Calculated properties

r²SCAN ΔSCF on r²SCAN+rVV10 geometries run on clean AlN(10-10) slab, I atom (bonded to Al of the surface) of reacted SiH2I2 (split into H2ISi (on Al and N) and I (on Al)), at a coverage of 1.08/nm² (remark: not checked against measurements; other products may be lower) finished: I 3d5/2 binding energy minus that of I bonded to Si in gaseous SiH₂I₂ = -2.12 eV, initial-state contribution to the I 3d5/2 core-level shift relative to I bonded to Si in gas-phase SiH₂I₂ = -0.71 eV, core-hole screening part of the I 3d5/2 CLS relative to I bonded to Si in an isolated SiH₂I₂ molecule = -1.41 eV
PBEsol ΔSCF on r²SCAN+rVV10 geometries run on TiN(111), with a full layer of NH in the places of the next N, I atom (bonded to Hf; accepting an H bond from N; one of 4 alike) of intact adsorbed HfI4, coverage 1.08 per nm² (remark: not checked against measurements; an idealized termination) finished: ΔBE(I 3d5/2) vs. I bonded to Hf in HfI₄(g) (adsorbate-free surface work function Φ added) = -5.10 eV